MgTe (R-3m), temperature: 900, bands: hse06, carriers: electrons, doping: 19 by strained cells' stresses (r2SCAN+rVV10) => longitudinal elastic constant supplied to AMSET 88 GPa